First-principles data

1. Ca1 Hf2 O6 Sr1 (I-42m): MACE-MPA-0 (machine-learned potential) min. optical phonon freq. at Γ (imag. as negative) -127.3 cm⁻¹
2. C3H5N5 (P21/c), at 1 GPa: r²SCAN+D3(BJ) min. optical phonon freq. at Γ (imag. as negative) 36.79 cm⁻¹
3. Br1 Cl3 Cs1 Fr3 (Amm2): PET-MAD-S 1.6 (machine-learned potential) min. optical phonon freq. at Γ (imag. as negative) 18.61 cm⁻¹
4. Co2 P2 Ti1 (I4/mmm): MACE-MPA-0 (machine-learned potential) min. optical phonon freq. at Γ (imag. as negative) 87.37 cm⁻¹
5. Co2 Nb3 Pd1 Si3 (P3m1): SevenNet-l3i5 (machine-learned potential) min. optical phonon freq. at Γ (imag. as negative) 79.14 cm⁻¹
6. Ga1 In2 Zr1 (I4/mmm): PET-OMat-S (machine-learned potential) min. optical phonon freq. at Γ (imag. as negative) 79.21 cm⁻¹
7. FrKLaAgCl6 (F-43m): PET-MAD-S 1.6 (machine-learned potential) min. optical phonon freq. at Γ (imag. as negative) -56.30 cm⁻¹
8. Mo1 Nb4 (R-3m): PET-OMat-S (machine-learned potential) min. optical phonon freq. at Γ (imag. as negative) 156.1 cm⁻¹
9. Al1 Au4 Ca5 (P4/mmm): SevenNet-0 (machine-learned potential) min. optical phonon freq. at Γ (imag. as negative) 26.90 cm⁻¹
10. COS (R3m), at 3 GPa: rVV10 min. optical phonon freq. at Γ (imag. as negative) 153.7 cm⁻¹
11. Pb1 Rh2 Sn3 (Fmm2): PET-OMat-S (machine-learned potential) min. optical phonon freq. at Γ (imag. as negative) 66.13 cm⁻¹
12. Sn2GeSSe5 (P3m1): DFT (LDA) min. optical phonon freq. at Γ (imag. as negative) 20.37 cm⁻¹
13. Gd3 Si2 (P4/mbm): PET-OMat-S (machine-learned potential) min. optical phonon freq. at Γ (imag. as negative) 60.08 cm⁻¹
14. Cu3 Mn1 Se2 Te2 (Cmm2): DFT-r2SCAN min. optical phonon freq. at Γ (imag. as negative) 61.17 cm⁻¹
15. Os2 Sn1 Zr1 (Fm-3m): optB86b-vdW min. optical phonon freq. at Γ (imag. as negative) 151.4 cm⁻¹
16. cubic HfO2 (Fm-3m): DFT-r2SCAN min. optical phonon freq. at Γ (imag. as negative) 244.7 cm⁻¹
17. distorted-rutile niobium dioxide (I4<sub>1</sub>/a), under biaxial strain of -1% in the (001) plane: DFT-r2SCAN min. optical phonon freq. at Γ (imag. as negative) 69.49 cm⁻¹
18. Co4CuIn3 (P4/mmm): PET-OMat-S (machine-learned potential) min. optical phonon freq. at Γ (imag. as negative) 76.02 cm⁻¹
19. C2 Cu2 N2 Se1 Te1 (P3m1): SevenNet-l3i5 (machine-learned potential) min. optical phonon freq. at Γ (imag. as negative) 13.71 cm⁻¹
20. Al1 As2 In2 P1 (Imm2): PET-OMat-S (machine-learned potential) min. optical phonon freq. at Γ (imag. as negative) 52.37 cm⁻¹
21. As2 Ni1 W1 (P6<sub>3</sub>/mmc): DFT-PBEsol min. optical phonon freq. at Γ (imag. as negative) 81.73 cm⁻¹
22. hexagonal SrNiO3 (P63/mmc): DFT-PBEsol min. optical phonon freq. at Γ (imag. as negative) -56.87 cm⁻¹
23. C1 Sc2 Sn1 Zn1 (P4/mmm): DFT-PBEsol min. optical phonon freq. at Γ (imag. as negative) 59.55 cm⁻¹
24. Pd5 Re1 (Cmmm): DFT-PBEsol min. optical phonon freq. at Γ (imag. as negative) 118.6 cm⁻¹